## AgIn [P6/mmm]
OFR2 results
calculated electronic band gap: 0.00 eV

## ZnHgV$_2$O$_7$ [No. 5]
LC-ωPBE results
calculated electronic band gap: 8.74 eV